hybrid DFT (HSE06) predicts that an As interstitial defect (As_i) in rhombohedral Bi2Se3 [R-3m, No. 166] (remark: the guest may have taken a host atom's site) has a nearest-neighbour As–Se distance, charge state +1 of 2.43 angstrom.
DD-RSH-CAM gives an As dopant on a Se site (As_Se) in ordered Mg0.125Zn0.875Se [F-43m, No. 216] (ordered alloy, 16e Wyckoff site, 4-fold Zn coordination, average bond length 2.47 Å) a nearest-neighbour As–Se distance, charge state +3 of 2.43 angstrom, an As displacement from the ideal lattice site, charge state +3 of 1.45 angstrom, a nearest-neighbour As–Zn distance, charge state +1 of 2.41 angstrom, an As displacement from the ideal lattice site, charge state +1 of 0.74 angstrom, a nearest-neighbour As–Zn distance, charge state 0 of 2.43 angstrom and an As displacement from the ideal lattice site, charge state 0 of 0.09 angstrom.